Rb2SCl6 (Fm-3m), +0.5% uniaxial strain along [111] by PET-OMat-S (machine-learned potential) → E(ε) − E(0) 0.041 meV per atom, σ$_{uniaxial}$ (tensile > 0) 0.094 GPa
LiAg3I4 (I-42m), +2% biaxial strain in the (001) plane by PBEsol+D3 → E(ε) − E(0) 0.732 meV per atom, avg. in-plane stress (+ = tension) 0.172 GPa
DyIrSi$_3$ (I4mm, No. 107), under uniaxial strain of -2% in the [100] direction by PET-OMat-S (machine-learned potential) → E(ε) − E(0) 2.372 meV per atom, σ$_{uniaxial}$ (tensile > 0) -2.005 GPa
CoNiCuSn$_2$ (P3m1, No. 156), (11$\bar{2}$0) in-plane biaxial strain of +1% by CHGNet 0.3.0 (machine-learned potential) → E(ε) − E(0) 0.917 meV per atom, avg. in-plane stress (+ = tension) 0.968 GPa
rock-salt SrO, (001) in-plane biaxial strain of -0.8% by PET-OMat-S (machine-learned potential) → E(ε) − E(0) 1.310 meV per atom, avg. in-plane stress (+ = tension) -1.515 GPa
ZnTe (P6422), +2.4% biaxial strain in the (11-20) plane by WC → E(ε) − E(0) 9.928 meV per atom, avg. in-plane stress (+ = tension) 2.633 GPa
monoclinic In$_2$Ge$_2$O$_7$, (001) in-plane biaxial strain of +1.5% by PBEsol → E(ε) − E(0) 3.202 meV per atom, avg. in-plane stress (+ = tension) 2.609 GPa
InGa$_2$AlP$_4$ (P$\bar{4}$2m, No. 111), (001) in-plane biaxial strain of +0.5% by r2SCAN → E(ε) − E(0) 0.416 meV per atom, avg. in-plane stress (+ = tension) 0.658 GPa
Te2Se (R3m), -3% biaxial strain in the (0001) plane by LDA → E(ε) − E(0) 12.82 meV per atom, avg. in-plane stress (+ = tension) -2.462 GPa
In$_2$Ga$_3$As$_4$Sb (R3m, No. 160), +2% biaxial strain parallel to (0001), zero out-of-plane strain by r2SCAN → E(ε) − E(0) 8.809 meV per atom, avg. in-plane stress (+ = tension) 2.564 GPa
delafossite AgAlO$_2$ (R$\bar{3}$m, No. 166), (0001) in-plane biaxial strain of -1.6% by r2SCAN → E(ε) − E(0) 7.587 meV per atom, avg. in-plane stress (+ = tension) -6.830 GPa
Mg$_3$HgS$_4$ (Cmmm, No. 65), +3.6% shear deformation between [100] and [010] by PBEsol → E(ε) − E(0) 3.103 meV per atom, shear stress 1.507 GPa
Si-III, (001) in-plane biaxial strain of -2.4% by vdW-DF2 → E(ε) − E(0) 13.91 meV per atom, avg. in-plane stress (+ = tension) -4.778 GPa
ZrMo$_2$O$_8$ (C2/m, No. 12), +1.12% shear deformation between [100] and [010] by r2SCAN+D3(BJ) → E(ε) − E(0) 0.236 meV per atom, shear stress 0.464 GPa
InAl$_2$N$_3$ (P$\bar{3}$m1, No. 164), under uniaxial strain of +1.6% in the [11$\bar{2}$0] direction, other dimensions fixed by PBEsol → E(ε) − E(0) 3.231 meV per atom, σ$_{uniaxial}$ (tensile > 0) 6.946 GPa
GaAl2P2Sb (I-4m2), +2% biaxial strain in the (001) plane by MS2 → E(ε) − E(0) 6.708 meV per atom, avg. in-plane stress (+ = tension) 2.232 GPa